DFT results

PdPtNi2Ge2 (space group P4mm), Cu substituting for Pd, 1 in 4 by r2SCAN → lattice constant a 3.644 Å, lattice parameter c 6.108 Å, ⟨dNN⟩ (dopant site, 13-fold coordination) 2.825 Å, ΔV_atom/V_atom -0.109 %
BaGe2Rh3 (space group P6/mmm, no. 191), substitutional Sr on the Ba site (Sr(Ba)), 1 out of 6 by r2SCAN → lattice constant a 5.852 Å, lattice parameter c 3.678 Å, ⟨dNN⟩ (dopant site, 20-fold coordination) 3.435 Å, ΔV_atom/V_atom -0.615 %